PET-OMAD-S (machine-learned potential) run on SrHfO3 (Cmcm, #63), -1% uniaxial strain along [100] finished: strain energy per atom = 0.495 meV/atom, uniaxial normal stress (compression negative) = -0.789 GPa
hybrid DFT (HSE06) run on Mg2SnTe4 (I-42m, #121) finished: mass per unit volume = 4.399 g/cc, mean distance to the closest neighbouring atom = 2.772 angstrom, unit-cell parameter a = 6.509 angstrom, c = 12.08 angstrom, mean bond length between the Sn site and its 4 nearest neighbours = 2.760 angstrom
r2SCAN+rVV10 run on Sr3Mg2Li2As4 (P-3m1, #164) finished: electron band mass = 0.40 m0
DFT (LDA) run on Sr2In6Sn (P-3m1, #164) (remark: doubtful) finished: DOS within ~0.2 eV of EF = 0.434 states/eV per atom